Computed values

Crystal  Functional  Remark  Thermodynamic threshold (T = 0 K) [eV]
the gas-phase ion-pair formation e⁻ + Si(OH)(OMe)3 → Si(OH)(OMe)2⁺ + OCH3⁻ + e⁻  ωB97M-V//ωB97X-D3(BJ)  not checked against measurements  10.02